First-principles data

InScF₆ [R3̄, rhombohedral] by r²SCAN => mean Bader basin volume (Sc) 8.1 Å³, mean Bader basin volume (In) 11.1 Å³, mean Bader basin volume (F) 16.4 Å³
BiFrCl₁₄ [P1, triclinic] by r²SCAN+rVV10 => mean Bader basin volume (Fr) 42.5 Å³, mean Bader basin volume (Bi) 22.2 Å³, mean Bader basin volume (Cl) 29.6 Å³
IrSr₃N₃ [P6₃/m, hexagonal] by r²SCAN => mean Bader basin volume (Sr) 19.5 Å³, mean Bader basin volume (Ir) 22.6 Å³, mean Bader basin volume (N) 17.7 Å³
In₃Pt₂Ti₂Sc [Amm2, orthorhombic] by r²SCAN => mean Bader basin volume (Sc) 10.8 Å³, mean Bader basin volume (Ti) 11.1 Å³, mean Bader basin volume (Pt) 24.5 Å³, mean Bader basin volume (In) 22.8 Å³
MnPaCl6 [P-31m] by r²SCAN+U+rVV10 => mean Bader basin volume (Mn) 11.4 Å³, mean Bader basin volume (Pa) 19.7 Å³, mean Bader basin volume (Cl) 32.3 Å³
PaNiLiSe₃ [P2₁/m, monoclinic] by r²SCAN => mean Bader basin volume (Li) 3.8 Å³, mean Bader basin volume (Ni) 11.9 Å³, mean Bader basin volume (Pa) 20.2 Å³, mean Bader basin volume (Se) 29.9 Å³
ThEuGe₂O₇ [C2, monoclinic] by r²SCAN => mean Bader basin volume (Eu) 19.5 Å³, mean Bader basin volume (Th) 19.1 Å³, mean Bader basin volume (Ge) 8.1 Å³, mean Bader basin volume (O) 16.7 Å³
Ga₂RbI₈ [C2/m, monoclinic] by r²SCAN+rVV10 => mean Bader basin volume (Rb) 31.3 Å³, mean Bader basin volume (Ga) 15.4 Å³, mean Bader basin volume (I) 52.0 Å³
PuSrCsCl₆ [P3̄1c, trigonal] by r²SCAN+U => mean Bader basin volume (Cs) 40.6 Å³, mean Bader basin volume (Sr) 19.2 Å³, mean Bader basin volume (Pu) 20.7 Å³, mean Bader basin volume (Cl) 37.4 Å³
Rh₈YLa₃ [R3m, rhombohedral] by r²SCAN => mean Bader basin volume (La) 19.5 Å³, mean Bader basin volume (Y) 14.7 Å³, mean Bader basin volume (Rh) 18.5 Å³
Zn4GaAl [Pmmm] by r²SCAN => mean Bader basin volume (Zn) 15.3 Å³, mean Bader basin volume (Ga) 16.6 Å³, mean Bader basin volume (Al) 13.2 Å³
ZnBaSi [Pmmm, orthorhombic] by r²SCAN => mean Bader basin volume (Ba) 28.7 Å³, mean Bader basin volume (Zn) 23.2 Å³, mean Bader basin volume (Si) 28.4 Å³
Zn₂Pt₃Mg [P4/mmm, tetragonal] by r²SCAN => mean Bader basin volume (Mg) 5.2 Å³, mean Bader basin volume (Pt) 20.7 Å³, mean Bader basin volume (Zn) 10.1 Å³
SnNaCsBr₄ [P2₁/m, monoclinic] by r²SCAN+rVV10 => mean Bader basin volume (Cs) 39.0 Å³, mean Bader basin volume (Na) 10.2 Å³, mean Bader basin volume (Sn) 25.8 Å³, mean Bader basin volume (Br) 41.8 Å³
Sr3TeS2 [P-3m1] by r²SCAN+rVV10 => mean Bader basin volume (Sr) 19.5 Å³, mean Bader basin volume (Te) 48.4 Å³, mean Bader basin volume (S) 37.3 Å³
Sn₃La₅P [P6₃/mcm, hexagonal] by r²SCAN => mean Bader basin volume (La) 25.7 Å³, mean Bader basin volume (Sn) 44.9 Å³, mean Bader basin volume (P) 28.1 Å³
Sn₂InRh₃Y₃ [Amm2, orthorhombic] by r²SCAN => mean Bader basin volume (Y) 15.3 Å³, mean Bader basin volume (Rh) 24.6 Å³, mean Bader basin volume (In) 22.5 Å³, mean Bader basin volume (Sn) 23.5 Å³
SnCuRu₂Sc₄ [R3̄m, rhombohedral] by r²SCAN => mean Bader basin volume (Sc) 10.9 Å³, mean Bader basin volume (Ru) 26.6 Å³, mean Bader basin volume (Cu) 19.2 Å³, mean Bader basin volume (Sn) 26.6 Å³
V₃OF₁₁ [P1, triclinic] by r²SCAN+U+rVV10 => mean Bader basin volume (V) 6.6 Å³, mean Bader basin volume (O) 13.2 Å³, mean Bader basin volume (F) 13.3 Å³
NbErBa₂O₆ [Fm3̄m, cubic] by r²SCAN => mean Bader basin volume (Ba) 22.8 Å³, mean Bader basin volume (Er) 12.1 Å³, mean Bader basin volume (Nb) 8.7 Å³, mean Bader basin volume (O) 13.8 Å³
RbCrF5 [Pmc21] by r²SCAN+U => mean Bader basin volume (Rb) 25.5 Å³, mean Bader basin volume (Cr) 6.5 Å³, mean Bader basin volume (F) 15.0 Å³
C₂₈H₂₀Cl₆FeN₄ [P1̄, triclinic] by r²SCAN+rVV10 => mean Bader basin volume (N) 15.1 Å³, mean Bader basin volume (H) 6.2 Å³, mean Bader basin volume (Fe) 10.2 Å³, mean Bader basin volume (C) 9.9 Å³, mean Bader basin volume (Cl) 30.6 Å³
C8H4IO3Re [P212121] by r²SCAN+rVV10 => mean Bader basin volume (Re) 16.3 Å³, mean Bader basin volume (H) 6.3 Å³, mean Bader basin volume (C) 11.1 Å³, mean Bader basin volume (O) 19.8 Å³, mean Bader basin volume (I) 45.7 Å³
AgCu₃Ba₄ [Pmm2, orthorhombic] by r²SCAN => mean Bader basin volume (Ba) 36.2 Å³, mean Bader basin volume (Cu) 32.0 Å³, mean Bader basin volume (Ag) 36.8 Å³
ZnYPO [R3̄m, rhombohedral] by r²SCAN => mean Bader basin volume (Y) 13.5 Å³, mean Bader basin volume (Zn) 12.9 Å³, mean Bader basin volume (P) 24.4 Å³, mean Bader basin volume (O) 14.9 Å³
CaRh3B2 [P6/mmm] by r²SCAN => mean Bader basin volume (Ca) 12.4 Å³, mean Bader basin volume (Rh) 16.8 Å³, mean Bader basin volume (B) 7.7 Å³
Nb₂Ti₃Ge₃ [P6₃/mcm, hexagonal] by r²SCAN => mean Bader basin volume (Ti) 12.7 Å³, mean Bader basin volume (Nb) 15.1 Å³, mean Bader basin volume (Ge) 22.0 Å³
CrF3 [P4/mbm] by r²SCAN+U => mean Bader basin volume (Cr) 7.4 Å³, mean Bader basin volume (F) 14.2 Å³
Zr5RuSb2 [I4/mcm] by r²SCAN => mean Bader basin volume (Zr) 17.3 Å³, mean Bader basin volume (Ru) 24.4 Å³, mean Bader basin volume (Sb) 31.5 Å³
ZnCu₂Ti [F4̄3m, cubic] by r²SCAN => mean Bader basin volume (Ti) 10.2 Å³, mean Bader basin volume (Cu) 14.0 Å³, mean Bader basin volume (Zn) 14.1 Å³
Ni3PtZn4 [Pmmm] by r²SCAN => mean Bader basin volume (Ni) 12.1 Å³, mean Bader basin volume (Pt) 18.3 Å³, mean Bader basin volume (Zn) 10.9 Å³
In₆YLa [P6̄m2, hexagonal] by r²SCAN => mean Bader basin volume (La) 24.1 Å³, mean Bader basin volume (Y) 18.5 Å³, mean Bader basin volume (In) 27.5 Å³